Computed values

B3LYP-D4/C-PCM gives the intermediate in the aqueous cleavage of the Si-O bond of Si(OSiH3)2F-OSiH3 (a cluster model of SiO2) by acetic acid (3 further explicit waters, etchant at 1 mol/L, associative path; at this point: adduct) a Si-O distance (bond to the leaving group) of 1.653 Å.
harmonic transition-state theory on RPBE//rev-vdW-DF2 gives the reaction Co(acac)3* → Co(CH3C(O)CHC(CH2)O)(acac)2* + H* on Co/Si-terminated CoSi(100) precovered with 2.6 CH3 per nm² (1.56 nm² cell, acac: acetylacetonate) (remark: may be too fast, as any rise to the separated fragments isn't counted; the reactant is unbound in this method, so this means little) a log10 of the forward rate constant in s⁻¹ (200 °C) of 2.4, a log10 of the forward rate constant in s⁻¹ (300 °C) of 4.1 and a log10 of the forward rate constant in s⁻¹ (400 °C) of 5.3.
DFT-PBEsol gives rock salt ZnO with Li on 8.33% of the cation sites and compensating vacancies on 4.17% of the O sites (stress-free, one quasi-random Zn44Li4O46 cell) (remark: not checked against measurements) a lattice constant a of 4.257 Å.
PBE0-D3(BJ)/SMD//B3LYP-D4 gives Si–N bond cleavage by H3PO4 together with H3O⁺ in the silicon nitride cluster model SiF3-NHSiH3 in aqueous solution (3 further explicit waters, etchant at 1 mol/L, its parts already together, associative path) (remark: this method missed its lab check; in ωB97M-V/SMD it lies below a neighboring minimum, so is no barrier from that side) a Gibbs energy of the first transition state relative to the separated reactants (Si-O forms, 25 °C) of 38.3 kJ/mol.